When Sn4Ge7Pb (P3m1) is calculated with DFT-r2SCAN, the incompressibility is 53 GPa.